MgPb2SnTe4 (P2/m) | DFT (r2SCAN) | length of lattice vector a 7.760 Å | unit-cell parameter b 4.487 Å | c-axis length 7.818 Å
ScPt2Zn2Ga2 (0001) surface (R-3m), 13.8 Å thick film | r²SCAN-L (remark: doubtful: it includes the strain energy of another functional's geometry) | surface energy γ 1.13 J/m^2
Al2Mo3W2 (R-3m) | HSEsol | electronic DOS in a window of about ±0.4 eV centered on the Fermi energy 0.547 states/eV per atom | mixing enthalpy with respect to R-3m Al2W5 and R-3m Al2Mo5 -39.11 meV/atom
Sr2MnO3F (100) surface (P4/nmm), 7.6 Å thick film | DFT (PBEsol) (remark: not the ground state) | net magnetic moment μ 0.57 μ_B/atom
BiInF6 (R-3), (11-20) surface, 11.7 Å film | DFT (PBEsol) | avg. NN distance r_NN 2.067 Å | separation of the film's two opposite outermost atomic planes 12.01 Å | shortest interatomic distance 1.943 Å
aluminum oxide (Pbcn) | SevenNet-0 (machine-learned potential) | E_form -2.96 eV/atom [observed: Al2O3 (phase not stated): formation enthalpy -389.5 kcal/mol]
BaRuZnP (P4/nmm), (100) surface, 5.9 Å film | optB88-vdW | workfunction 3.40 eV
La2Pd2Au3 (C2/m), neutral point defect B_i, supercell size: 28 atoms, reference: pure elements | DFT (PBEsol) | formation energy 1.49 eV